Simulation summary

brianite (Na2CaMg(PO4)2) by r2SCAN => electron density-of-states effective mass 0.49 mₑ, 300 K effective density of conduction-band states NC 8.5e+18 cm⁻³, energy distance from the lowest conduction band to the next 0.79 eV, effective mass of holes 17 mₑ, effective hole mass for density of states calculations 21 mₑ, 300 K effective density of valence-band states NV 2.4e+21 cm⁻³